Calculated properties

compound, space group, system, method, remark, result
amorphous Si3N4 with 4.3 NH2 and 4.3 NH per nm², -, "reaction N-H* + MoO2Cl2 → N-MoO2Cl* + HCl at a full inhibitor layer of pinacolborane (bound by HBpin + H* → BC6H12O2* + H2; 1.7 per nm²), 1.16 nm² cell", rev-vdW-DF2//r²SCAN+rVV10, not checked against measurements; an unconfirmed saddle; its edge-sharing tetrahedra may be unusually reactive; one patch of a glass that a learned potential made; the slab has a lower form, TS energy relative to separated reactants 0.44 eV; barrier height measured from the adsorbed state 1.07 eV
dangling O bond (O bonded to only one Si) near the amorphous SiO2/single-layer MoS2 interface, -, 0.5 Å into the a-SiO2 from interface 1, HSE06+D3(BJ), one site in one model; a metastable level; includes a wider rearrangement of the stack; not converged with the cell's size; this method missed its lab check, thermodynamic transition level ε(0/-1) relative to the valence band maximum of amorphous SiO2 3.48 eV; (0/-1) charge transition level below the CBM of amorphous SiO2 3.99 eV
Ag solute at the Σ13 (510)/[001] symmetrical tilt grain boundary of bcc Mo, -, "solute on the Mo site 1.3 Å away from the interface plane, boundary area of 0.76 nm² per solute atom", r2SCAN, this method missed its lab check, energy change on moving the solute from a substitutional site in bulk Mo to the segregation site -0.63 eV
hydroxylated α-cristobalite SiO2(101) with 4.9 single silanols per nm², -, "reaction O-H* + O-Hf(NEtMe)3* → (O)2Hf(NEtMe)2* + HNEtMe (later ligand exchange; following O-H* + Hf(NEtMe)4 → O-Hf(NEtMe)3* + HNEtMe; the grafted Hf is bonded to one O and one OH of the surface), A = 1.63 nm² per surface cell", rev-vdW-DF2//r²SCAN+rVV10, r2SCAN+rVV10 missed its lab check on barriers, "energy barrier measured from an intermediate 0.05 eV; reverse barrier height with respect to the products in their adsorbed state 0.30 eV; ΔE‡_overall, largest rise from any state to a subsequent one, desorption step included 0.21 eV"
H at the asymmetric 104° grain boundary (2 -3 5)/(-1 0 -1) in MnP-type NiSi, -, "most stable arrangement found, 3.16 solute atoms per nm²", LAK + Landauer transport, the same calculation in r2SCAN missed its lab check on pure metals' clean boundaries; the solute changed the boundary's structure; may depend on the cell's size; may not be converged, additional specific resistance due to the solute -0.22 fΩ m²; RA 1.79 fΩ m²; average reflection probability R for electrons incident from the (2 -3 5) grain 49.8 %; average reflection probability R for electrons incident from the (-1 0 -1) grain 53.3 %; areal Landauer conductance 0.2882 ×10¹⁵ S/m²
otherwise H-terminated Si(001)-(2×1) with nonrebonded SB steps, -, "reaction AsH2* + H* → AsH* + H2(g) (elimination from an adsorbed fragment; the group's H leaves with the other site's H, and its As atom bonds to that site) at two neighbouring atoms of a step's edge (Si-AsH2 and Si-H), A = 4.73 nm² per surface cell", r²SCAN+rVV10, -, "ZPE correction to the activation barrier, measured from the start of the path -0.10 eV; ZPE contribution to the reaction energy, taken to the separated products -0.13 eV"
"(Zn, Zr)-codoped w-AlN with Zn on 16.7% and Zr on 16.7% of cation sites", -, "(0001) film, in-plane biaxial strain +2%, a single quasi-random Al32Zn8Zr8N48 configuration", r²SCAN+rVV10, -, density 4.161 g/cm3; effective polar phonon frequency for E ⊥ c 559 cm^-1; effective polar-mode frequency along the c-axis 441 cm^-1
hydroxylated m-HfO2(-111) slab with 2.3 singly coordinated and 2.3 bridge-bonded OH groups per nm² of surface, -, "C atom (bonded to 2 H, N and C; one of 2 alike) of intact adsorbed trimethyl(pyrrolidino)silane, coverage 0.76 × 10¹⁴ cm⁻²", PBEsol ΔSCF on r²SCAN+rVV10 geometries, "its lab check passed, but had no case like this", carbon 1s ionisation energy referred to the adsorbate-free surface's vacuum level after calibration against a single measured line 290.64 eV
gaseous Ga(NMe2), -, name: (dimethylamido)gallium, ωB97M-V//ωB97X-D3(BJ), -, first vertical ionization energy 7.93 eV
gaseous InMe3(NHMe2), -, name: (dimethylamine)trimethylindium, ωB97M-V//ωB97X-D3(BJ), the ion is at best metastable, In 5p component of the MO hosting the attached electron after dissociation of the anion 57 %; In 5s component of the MO hosting the attached electron after dissociation of the anion 18 %; C 2p component of the MO hosting the attached electron after dissociation of the anion 9 %; H 1s component of the MO hosting the attached electron after dissociation of the anion 7 %; portion of the attached electron's MO in the fragmented anion not spanned by the occupied free-atom shells 6 %; square root of the mean-square radius of the fragmented anion's excess-electron orbital 2.3 angstrom
Ca-substituted polar orthorhombic ZrO2 with Ca on 6.25% of cation sites and 3.12% of the O sites vacant to compensate it, -, "zero stress, one Zr30Ca2O62 SQS supercell, coherent switching, oxygen moving across the cation planes, Pbcm pathway", PBEsol, the same calculation in r2SCAN+rVV10 missed its lab check; the polar phase is strongly distorted; real films switch at far lower fields, "E_c,int from the path's maximum slope, forward direction 15.1 MV/cm; intrinsic coercive field for backward switching, from the steepest slope of the energy path 19.4 MV/cm"
gas-phase silylation Rh(hfac)(CO)2 + SiH4 → Rh(SiH3)(CO)2 + Hhfac, -, "Hhfac: hexafluoroacetylacetone (enol), hfac: hexafluoroacetylacetonate", PBE0-D3(BJ)//ωB97X-D3(BJ), "not checked against measurements; DFT didn't confirm the whole path; the saddle lies below the separated products; a lower saddle may exist; part of the path wasn't followed, so the barrier may be higher", H(TS) − ΣH(isolated reactants) at 298 K for the singlet path 93.3 kJ mol⁻¹
RhPb2, I4/mcm, r2SCAN structure, HSE06, -, ⟨v_F⟩ 7.69 ×10⁵ m/s
"amorphous mixed oxide of indium, gallium and zinc in the atomic proportions 5:1:3", -, "O atom (neighbours Ga at 1.84 Å (which has 4 O), Zn at 1.94 Å (4 O), In at 2.08 Å (5 O); 3.46 Å from the defect) at an O vacancy (charge +2; the missing O was bonded to 3 In and 1 Zn; nearest metals Zn at 2.1 Å, In at 2.5 Å, In at 2.8 Å, In at 2.9 Å and Zn at 3.2 Å)", LAK ΔSCF on r²SCAN geometries, "not checked against measurements; a learned potential made the glass; includes a lasting rearrangement of the glass; without the cell's charged background, about 0.2 eV higher per unit of positive charge", XPS chemical shift ΔE_b of the O 1s level relative to its mean in the defect-free film 0.64 eV
gas-phase reaction Si(iPr)Cl3 → SiHCl3 + propene, -, -, transition-state theory on ωB97M(2)//PBE0-D3(BJ), not checked against measurements, log10 k_uni (s⁻¹) in the high-pressure limit at 200 °C -25.9; log10 k_uni (s⁻¹) in the high-pressure limit at 300 °C -19.1; log10 k_uni (s⁻¹) in the high-pressure limit at 400 °C -14.3
aluminium (Al), "Fm-3m, No. 225", V_Al–V_Al divacancy, RPBE + transition-state theory with r²SCAN vibrations, "the same calculation in r2SCAN missed its lab check on diffusion in compounds, but not in pure metals", "lg D of the migrating defect, D in cm² s⁻¹, 300 °C -5.7"
isolated system of one neutral vanadium atom and one neutral nickel atom, -, "lowest state found, head-on (180° c.m. scattering), c.m. energies", scalar-relativistic ωB97M-V, not checked against measurements, r_min(E = 1 eV) 1.643 angstrom; r_min(E = 3 eV) 1.518 angstrom; r_min(E = 10 eV) 1.325 angstrom; r_min(E = 30 eV) 1.132 angstrom; r_min(E = 100 eV) 0.909 angstrom; r_min(E = 300 eV) 0.703 angstrom
amorphous InGaZnO4 (cooled at 3 K/ps), -, "Zn atom (bonded to 4 O and 1 H; to 4 O without the defect; 2.18 Å from the defect) at an O vacancy holding one H (charge -1; as H on metal; the missing O was bonded to 1 In, 1 Ga and 2 Zn; nearest metals Ga at 1.2 Å, Ga at 1.7 Å, Ga at 2.8 Å, Zn at 3.0 Å and In at 3.3 Å)", r2SCAN, "not checked against measurements; a learned potential made the glass; it may ionize in a larger cell; metals trap two of the electrons, and in HSE06 such forms are almost never as stable as charge +1; without the cell's charged background, about 0.2 eV higher per unit of positive charge; with the core hole its sign may differ", initial-state contribution to the Zn 1s binding energy shift from the average over Zn atoms in the defect-free film 0.28 eV; initial-state ΔBE(Zn 1s) vs. the same atom without the defect -0.02 eV
"aqueous conversion of [La(C2O4)(H2O)7]⁺ (capped square antiprismatic, singlet, ligand bound by 2 carboxyl O) to [La(C2O4)(H2O)6]⁺ (dodecahedral, singlet, ligand bound by 2 carboxyl O)", -, "balanced by liquid water; ligand, in any protonation state: oxalate", PBE0-D3(BJ)/SMD//B3LYP-D4 with no outer waters, not checked against measurements, standard Gibbs free energy change at 25 °C -4.6 kJ mol⁻¹
"amorphous mixed oxide of indium, gallium and zinc in the atomic proportions 5:1:6", -, "O atom (bonded to 1 In and 3 Zn; 3.68 Å from the defect) at interstitial H (charge -1; as a hydroxyl; nearest metals In at 2.5 Å, In at 2.6 Å, Zn at 2.6 Å, Zn at 2.7 Å and In at 2.9 Å)", HSE06 on r²SCAN geometries, "such values missed their lab check; a learned potential made the glass; it may ionize in a larger cell; metals trap two of the electrons, and in HSE06 such forms are almost never as stable as charge +1; includes a lasting rearrangement of the glass; the sign means little, as η is near 1", ¹⁷O quadrupolar coupling constant C_Q 3.29 MHz
H on N's site in free-standing monolayer h-BN, -, -, dielectric-dependent range-separated hybrid r²SCAN, -, lowest-energy charge state for a mid-gap Fermi level 0.00 e; q_max (stable charge states) 2 e; lower end of the range of stable charges -1 e
Al3Sc, Pm-3m, "Ta migration by the vacancy mechanism, on Al's site, paired with a vacancy of Al", optB86b-vdW on r²SCAN geometries, the same calculation in r2SCAN missed its lab check; sensitive to the numerical settings, diffusion activation energy at constant vacancy concentration 1.34 eV
one added water molecule (whole or as two hydroxyls) in amorphous Ga-Zn oxide (Ga:Zn = 2:1), -, "at a site beside a void where it rests at charge 0 as two hydroxyls, with O bonded to Ga at 1.87 Å, Zn at 2.12 Å, and O bonded to Ga at 1.92 Å, Zn at 2.05 Å, Zn at 2.16 Å, Fermi level at the conduction band minimum, against water vapour", r2SCAN, "a learned potential made the glass; not checked against measurements, and a related check on crystals missed; without dispersion; one site in one model; includes a lasting rearrangement of the glass", charged-state formation energy (q = 0) -1.15 eV
isolated system of one neutral zinc atom and one neutral germanium atom, -, "lowest state found, head-on (180° c.m. scattering), c.m. energies", scalar-relativistic PBE0, not checked against measurements, r_min(E = 1 eV) 1.876 angstrom; r_min(E = 3 eV) 1.731 angstrom; r_min(E = 10 eV) 1.502 angstrom; r_min(E = 30 eV) 1.261 angstrom; r_min(E = 100 eV) 1.004 angstrom; r_min(E = 300 eV) 0.794 angstrom
negative-ion formation pathway Pt(PF3) + e⁻ → PF3⁻ + Pt in the gas phase, -, -, ωB97M-V//ωB97X-D3(BJ), "not checked against measurements; unsure, as CCSD(T) disagrees; includes a large, rough spin-orbit shift; a ground state's spin is unsure", thermodynamic threshold energy at 0 K 2.98 eV
gas-phase dissociation MgCp(NHMe)⁻ → MgCp + NHMe⁻, -, -, ωB97M-V//ωB97X-D3(BJ), not checked against measurements; the ion is at best metastable, dissociation energy at 0 K 2.74 eV
a-InGaO (In:Ga = 3:1), -, "O atom (neighbours In at 2.08 Å (which has 5 O), In at 2.17 Å (5 O), In at 2.20 Å (6 O), In at 2.43 Å (6 O); 2.42 Å from the defect) at interstitial H (charge -1; as H on metal; nearest metals In at 1.8 Å, In at 1.9 Å, Ga at 2.8 Å, Ga at 3.0 Å and Ga at 3.7 Å)", r2SCAN, "not checked against measurements; a learned potential made the glass; usually not the lowest form at this charge; without the cell's charged background, about 0.2 eV higher per unit of positive charge; with the core hole its sign may differ", initial-state contribution to the O 1s binding energy shift from the average over O atoms in the defect-free film -0.32 eV; initial-state ΔBE(O 1s) vs. the same atom without the defect -0.73 eV
post-reaction complex for the gas-phase ligand metathesis TaF5 + Al(CH3)3 → Ta(CH3)F4 + Al(CH3)2F, -, multiplicity = 1, PW6B95-D3(BJ)//ωB97X-D3(BJ), not checked against measurements, relative enthalpy at 298 K (vs. separated reactants) -143.7 kJ mol⁻¹
gold dialuminide (AuAl2), "Fm-3m, No. 225", "one F atom captured by the Al monovacancy, F coordinated by 1 Al, vacancy formation energy included, F from HF releasing H2, removed Al referenced to elemental Al", RPBE on rescaled r²SCAN geometries, not checked against measurements, dissolution energy neglecting zero-point vibrations 1.88 eV
S_Rh substitutional defect at the coincidence interface between RhAl(110) and O-terminated SiO2(0001) (α-quartz), -, "area per solute 1.25 nm², supercell with 10:6 surface cells, rotation angle 0°, in-plane strains in SiO2 of 0.9% and -1.1%", PBEsol, "not checked against measurements; an idealized interface, with no sites tried inside the SiO2; the partner has distorted", energy of the solute at its most stable segregation site minus that on a substitutional site in bulk RhAl -5.55 eV
amorphous Ta2O5 surface with an OH density of 4.7 nm⁻², -, "reaction [C2H3O2]* + HfCl4 → Cl* + [C2H3O2]HfCl3* at a full inhibitor layer of acetic acid (bound by AcOH + OH* → C2H3O2* + H2O; 3.9 per nm²), less one molecule per cell,, A = 1.27 nm², P = 10 Pa", transition-state theory on optB88-vdW//r²SCAN+rVV10, "not checked against measurements; from a constrained structure, not a true saddle; one patch of a glass that a learned potential made; the slab has a lower form; with estimated vibrations", log10 of the rate constant from the adsorbed state in s⁻¹ at 250 °C 10.6
Ga2O3 with an amorphous structure, -, "Ga atom (bonded to 4 O; 3.98 Å from the defect) at interstitial H (charge -1; as H on metal; nearest metals Ga at 1.6 Å, Ga at 2.2 Å, Ga at 2.5 Å, Ga at 2.6 Å and Ga at 3.2 Å)", LAK on r²SCAN geometries, such values missed their lab check; a learned potential made the glass; usually not the lowest form at this charge; includes a lasting rearrangement of the glass, ⁷¹Ga quadrupolar coupling constant C_Q 26.4 MHz